Calculated properties

amorphous phase of In-Ga-Zn-O with 4:1:1 cation stoichiometry, In atom (bonded to 6 O; 2.48 Å from the defect) at interstitial H (charge -1; as a hydroxyl; nearest metals Zn at 2.5 Å, In at 2.5 Å, In at 2.7 Å, In at 2.8 Å and In at 3.0 Å) by HSE06 on r2SCAN geometries (remark: such values missed their lab check, which had only other elements; a learned potential made the glass; metals trap two of the electrons, and in HSE06 such forms are almost never as stable as charge +1; includes a lasting rearrangement of the glass) => ¹¹⁵In nuclear quadrupole coupling constant (C_Q) -294 MHz
amorphous phase of In-Ga-Zn-O with 2:1:2 cation stoichiometry, In atom (bonded to 4 O; 3.59 Å from the defect) at interstitial H (charge -1; as H on metal; nearest metals In at 1.8 Å, Zn at 1.9 Å, Ga at 2.7 Å, Zn at 2.8 Å and In at 3.6 Å) by LAK on r2SCAN geometries (remark: such values missed their lab check, which had only other elements; a learned potential made the glass; usually not the lowest form at this charge; includes a lasting rearrangement of the glass) => ¹¹⁵In nuclear quadrupole coupling constant (C_Q) -296 MHz
amorphous phase of In-Ga-Zn-O with 5:1:6 cation stoichiometry, In atom (bonded to 4 O and 1 H; to 6 O without the defect; 2.05 Å from the defect) at an O vacancy holding one H (charge -1; as H on metal; the missing O was bonded to 4 In; nearest metals In at 1.5 Å, In at 2.1 Å, In at 2.2 Å, In at 2.5 Å and Zn at 3.7 Å) by HSE06 on r2SCAN geometries (remark: such values missed their lab check, which had only other elements; a learned potential made the glass; it may ionize in a larger cell; metals trap two of the electrons, and in HSE06 such forms are almost never as stable as charge +1) => ¹¹⁵In nuclear quadrupole coupling constant (C_Q) 318 MHz
amorphous phase of In-Ga-Zn-O with 3:2:1 cation stoichiometry, In atom (bonded to 5 O; 3.20 Å from the defect) at an O vacancy (charge +2; the missing O was bonded to 2 In, 1 Ga and 1 Zn; nearest metals In at 2.5 Å, Zn at 2.5 Å, In at 2.6 Å, Ga at 3.1 Å and Ga at 3.1 Å) by LAK on r2SCAN geometries (remark: such values missed their lab check, which had only other elements; a learned potential made the glass) => ¹¹⁵In nuclear quadrupole coupling constant (C_Q) -152 MHz
amorphous phase of In-Ga-Zn-O with 3:1:1 cation stoichiometry, In atom (bonded to 5 O at 2.05 to 2.34 Å), defect-free, quenched sample 5 by HSE06 on r2SCAN geometries (remark: such values missed their lab check, which had only other elements; a learned potential made the glass) => ¹¹⁵In nuclear quadrupole coupling constant (C_Q) 269 MHz
amorphous In-Zn oxide (In:Zn = 1:1), In atom (neighbours O at 2.10, 2.12, 2.18, 2.21, 2.24 and 2.27 Å; nearest metal Zn at 3.14 Å; 3.05 Å from the defect) at interstitial H (charge +1; as a hydroxyl; nearest metals In at 2.6 Å, In at 2.7 Å, In at 2.8 Å, Zn at 3.0 Å and In at 3.1 Å) by LAK on r2SCAN geometries (remark: such values missed their lab check, which had only other elements; a learned potential made the glass) => ¹¹⁵In nuclear quadrupole coupling constant (C_Q) 150 MHz, asymmetry parameter of the nuclear quadrupole interaction 0.49
amorphous InGaO_x (In/Ga = 2/1), In atom (bonded to 5 O; 2.67 Å from the defect) at interstitial H (charge +1; as a hydroxyl; nearest metals Ga at 2.5 Å, In at 2.7 Å, In at 2.8 Å, Ga at 3.1 Å and In at 3.1 Å) by LAK on r2SCAN geometries (remark: such values missed their lab check, which had only other elements; a learned potential made the glass; includes a lasting rearrangement of the glass) => ¹¹⁵In nuclear quadrupole coupling constant (C_Q) 253 MHz
amorphous InZnO_x (In/Zn = 5/1), In atom (bonded to 5 O; 3.36 Å from the defect) at interstitial H (charge -1; as a hydroxyl; nearest metals In at 2.6 Å, In at 3.0 Å, In at 3.0 Å, In at 3.3 Å and In at 3.3 Å) by HSE06 on r2SCAN geometries (remark: such values missed their lab check, which had only other elements; a learned potential made the glass; the structure isn't a minimum in HSE06; it may ionize in a larger cell; metals trap two of the electrons, and in HSE06 such forms are almost never as stable as charge +1; includes a lasting rearrangement of the glass; the sign means little, as η is near 1) => ¹¹⁵In nuclear quadrupole coupling constant (C_Q) 241 MHz
amorphous InGaO_x (In/Ga = 1/5), In atom (bonded to 6 O; 3.97 Å from the defect) at interstitial H (charge -1; as a hydroxyl; nearest metals Ga at 2.2 Å, Ga at 2.3 Å, Ga at 2.3 Å, Ga at 2.6 Å and Ga at 2.7 Å) by HSE06 on r2SCAN geometries (remark: such values missed their lab check, which had only other elements; a learned potential made the glass; metals trap two of the electrons, and in HSE06 such forms are almost never as stable as charge +1; includes a lasting rearrangement of the glass) => ¹¹⁵In nuclear quadrupole coupling constant (C_Q) 181 MHz
amorphous InZnO_x (In/Zn = 2/1), In atom (bonded to 5 O at 2.11 to 2.16 Å), defect-free, quenched sample 5 by r2SCAN meta-GGA (remark: such values missed their lab check, which had only other elements; a learned potential made the glass) => ¹¹⁵In nuclear quadrupole coupling constant (C_Q) -179 MHz, asymmetry parameter of the nuclear quadrupole interaction 0.70
amorphous phase of In-Ga-Zn-O with 3:1:2 cation stoichiometry, In atom (bonded to 5 O; 3.41 Å from the defect) at interstitial H (charge +1; as a hydroxyl; nearest metals In at 2.5 Å, Ga at 2.5 Å, In at 2.6 Å, In at 2.7 Å and Zn at 2.8 Å) by r2SCAN meta-GGA (remark: such values missed their lab check, which had only other elements; a learned potential made the glass) => ¹¹⁵In nuclear quadrupole coupling constant (C_Q) 207 MHz, asymmetry parameter of the nuclear quadrupole interaction 0.66
amorphous InGaO_x (In/Ga = 1/1), In atom (bonded to 5 O; to 6 O without the defect; 2.58 Å from the defect) at an O vacancy (charge 0; the missing O was bonded to 3 In and 1 Ga; nearest metals In at 1.7 Å, Ga at 1.8 Å, In at 2.2 Å, In at 2.6 Å and Ga at 3.0 Å) by LAK on r2SCAN geometries (remark: such values missed their lab check, which had only other elements; a learned potential made the glass) => ¹¹⁵In nuclear quadrupole coupling constant (C_Q) 171 MHz
amorphous In-Ga oxide (In:Ga = 1:2), In atom (bonded to 5 O at 2.02 to 2.28 Å), defect-free, quenched sample 6 by r2SCAN meta-GGA (remark: such values missed their lab check, which had only other elements; a learned potential made the glass) => ¹¹⁵In nuclear quadrupole coupling constant (C_Q) 344 MHz, asymmetry parameter of the nuclear quadrupole interaction 0.55
amorphous phase of In-Ga-Zn-O with 5:1:3 cation stoichiometry, In atom (neighbours O at 2.12, 2.12, 2.16, 2.19, 2.33 and 2.46 Å; nearest metal Zn at 3.23 Å; 3.67 Å from the defect) at interstitial H (charge +1; as a hydroxyl; nearest metals Ga at 2.3 Å, In at 2.5 Å, Ga at 2.8 Å, In at 2.9 Å and Zn at 3.0 Å) by r2SCAN meta-GGA (remark: such values missed their lab check, which had only other elements; a learned potential made the glass; includes a lasting rearrangement of the glass) => ¹¹⁵In nuclear quadrupole coupling constant (C_Q) 219 MHz, asymmetry parameter of the nuclear quadrupole interaction 0.74
amorphous phase of In-Ga-Zn-O with 1:4:1 cation stoichiometry, In atom (bonded to 6 O; 3.61 Å from the defect) at an O vacancy (charge +2; the missing O was bonded to 3 Ga; nearest metals Ga at 1.6 Å, Ga at 2.3 Å, Ga at 3.0 Å, Ga at 3.2 Å and Ga at 3.3 Å) by LAK on r2SCAN geometries (remark: such values missed their lab check, which had only other elements; a learned potential made the glass; includes a lasting rearrangement of the glass; the sign means little, as η is near 1) => ¹¹⁵In nuclear quadrupole coupling constant (C_Q) 113 MHz
amorphous InGaO_x (In/Ga = 3/1), In atom (bonded to 6 O; 3.27 Å from the defect) at interstitial H (charge -1; as a hydroxyl; nearest metals Ga at 2.7 Å, Ga at 2.7 Å, In at 2.8 Å, In at 2.8 Å and Ga at 3.2 Å) by HSE06 on r2SCAN geometries (remark: such values missed their lab check, which had only other elements; a learned potential made the glass; metals trap two of the electrons, and in HSE06 such forms are almost never as stable as charge +1; includes a lasting rearrangement of the glass) => ¹¹⁵In nuclear quadrupole coupling constant (C_Q) -172 MHz
amorphous phase of In-Ga-Zn-O with 10:1:1 cation stoichiometry, In atom (bonded to 5 O at 2.05 to 2.28 Å), defect-free, quenched sample 5 by r2SCAN meta-GGA (remark: such values missed their lab check, which had only other elements; a learned potential made the glass) => ¹¹⁵In nuclear quadrupole coupling constant (C_Q) 159 MHz, asymmetry parameter of the nuclear quadrupole interaction 0.36
amorphous phase of In-Ga-Zn-O with 1:2:1 cation stoichiometry, In atom (bonded to 6 O; 3.63 Å from the defect) at an O vacancy with one H 2.4 Å away (charge -1; as H on metal; the missing O was bonded to 3 Ga; the metals nearest to the vacant site are Ga at 1.4 Å, Zn at 2.0 Å, Ga at 2.3 Å, Zn at 3.0 Å and Ga at 3.2 Å) by r2SCAN meta-GGA (remark: such values missed their lab check, which had only other elements; a learned potential made the glass; metals trap two of the electrons, and in HSE06 such forms are almost never as stable as charge +1; the sign means little, as η is near 1) => ¹¹⁵In nuclear quadrupole coupling constant (C_Q) 195 MHz, asymmetry parameter of the nuclear quadrupole interaction 0.96
amorphous In₂O₃ (a-In₂O₃), In atom (bonded to 6 O; 3.49 Å from the defect) at an O vacancy holding two H (charge 0; as two H on metals; the missing O was bonded to 3 In; nearest metals In at 2.2 Å, In at 2.3 Å, In at 2.4 Å, In at 3.2 Å and In at 3.2 Å) by LAK on r2SCAN geometries (remark: such values missed their lab check, which had only other elements; a learned potential made the glass) => ¹¹⁵In nuclear quadrupole coupling constant (C_Q) 91 MHz
amorphous In-Zn oxide (In:Zn = 1:3), In atom (with a share of the trapped electrons; neighbours O at 2.12, 2.23, 2.26, 2.26 and 2.45 Å; nearest metal In at 3.04 Å; 2.0 Å from the defect) at an O vacancy (charge 0; the missing O was bonded to 2 In and 2 Zn; nearest metals In at 1.5 Å, In at 2.0 Å, Zn at 2.5 Å, Zn at 2.9 Å and Zn at 3.0 Å) by r2SCAN meta-GGA (remark: such values missed their lab check, which had only other elements; a learned potential made the glass; includes a lasting rearrangement of the glass) => ¹¹⁵In nuclear quadrupole coupling constant (C_Q) -198 MHz, asymmetry parameter of the nuclear quadrupole interaction 0.73
amorphous InZnO_x (In/Zn = 1/2), In atom (with a share of the trapped electrons; neighbours O at 2.17, 2.20, 2.26 and 2.29 Å; nearest metal Zn at 2.76 Å; 2.33 Å from the defect) at an O vacancy holding one H (charge -1; as H on metal; the missing O was bonded to 2 In and 2 Zn; nearest metals Zn at 1.9 Å, In at 2.1 Å, In at 2.3 Å, Zn at 2.7 Å and Zn at 3.2 Å) by HSE06 on r2SCAN geometries (remark: such values missed their lab check, which had only other elements; a learned potential made the glass; it may ionize in a larger cell; metals trap two of the electrons, and in HSE06 such forms are almost never as stable as charge +1) => ¹¹⁵In nuclear quadrupole coupling constant (C_Q) 309 MHz, asymmetry parameter of the nuclear quadrupole interaction 0.74
amorphous phase of In-Ga-Zn-O with 2:1:3 cation stoichiometry, In atom (bonded to 6 O; 3.58 Å from the defect) at an O vacancy (charge 0; the missing O was bonded to 3 In and 1 Zn; nearest metals In at 1.7 Å, Zn at 1.9 Å, In at 2.5 Å, In at 2.6 Å and In at 3.2 Å) by HSE06 on r2SCAN geometries (remark: such values missed their lab check, which had only other elements; a learned potential made the glass; includes a lasting rearrangement of the glass) => ¹¹⁵In nuclear quadrupole coupling constant (C_Q) -155 MHz
amorphous InGaZnO4 of low density (5.53 g/cm³), In atom (bonded to 5 O; to 6 O without the defect; 3.74 Å from the defect) at interstitial H (charge +1; as a hydroxyl; nearest metals In at 2.5 Å, In at 2.6 Å, Ga at 2.9 Å, In at 3.2 Å and In at 3.5 Å) by r2SCAN meta-GGA (remark: such values missed their lab check, which had only other elements; a learned potential made the glass) => ¹¹⁵In nuclear quadrupole coupling constant (C_Q) -354 MHz, asymmetry parameter of the nuclear quadrupole interaction 0.28